Calculated properties

Within LDA on r2SCAN+rVV10 geometries, a wurtzite-phase Al0.67Sc0.33N(0001) layer between two molybdenum (110) contacts held at the same potential (8 cation planes thick, ordered alloy with zigzag chains of the rarer cation, bcc Mo strained to fit the film, abrupt single-domain model, with 1/3 N removed and 1/3 O added for each outermost cation at its top interface, polarized toward the top interface) (remark: not checked against measurements) is found to have an out-of-plane electric field in the film (negative if it opposes the polarization) of -0.9 MV/cm. Within PBEsol on r2SCAN+rVV10 geometries, a ferroelectric Pca2_1 Hf0.5Zr0.5O2(001) film sandwiched between Mo(110) electrodes under short-circuit conditions (N = 8 cation planes, ordered alloy, bcc Mo electrodes strained to the film, abrupt, single domain, P zero in cubic fluorite, top interface with a complete Ta outermost cation layer and 1/2 added O per outermost cation, P pointing toward the bottom interface) (remark: not checked against measurements) is found to have an out-of-plane electric field in the film (negative if it opposes the polarization) of -3.4 MV/cm. Within r2SCAN+rVV10, a ferroelectric Pca2_1 Hf0.5Zr0.5O2(001) film sandwiched between W(110) electrodes under short-circuit conditions (8 cation planes thick, ordered alloy, bcc W strained to fit the film, abrupt single-domain model, polarization counted from cubic fluorite, with Ti in place of all the outermost cations at its top interface, polarized away from the top interface) (remark: not checked against measurements) is found to have an out-of-plane electric field in the film (negative if it opposes the polarization) of 1.5 MV/cm. a shorted capacitor of polar (Pca21) Hf0.5Zr0.5O2 (001) between Ti-ended TiN(111) electrodes (8 cation planes thick, ordered alloy, rock-salt TiN strained to fit the film, abrupt single-domain model, polarization counted from cubic fluorite, with Zr in place of all the outermost cations at its top interface, polarized away from the top interface) was studied in r2SCAN+rVV10 (remark: not checked against measurements; the film became distorted at an interface), where its out-of-plane electric field in the film (negative if it opposes the polarization) equals -3.4 MV/cm. Within TASK on r2SCAN+rVV10 geometries, (0001)-oriented wurtzite Al0.67Sc0.33N between short-circuited titanium-terminated TiN(111) electrodes (8 cation planes thick, ordered alloy with zigzag chains of the rarer cation, rock-salt TiN strained to fit the film, abrupt single-domain model, with Hf in place of all the outermost cations at its top interface, polarized away from the top interface) (remark: not checked against measurements; the electrode is strained by up to 5.6%) is found to have an out-of-plane electric field in the film (negative if it opposes the polarization) of 6.0 MV/cm.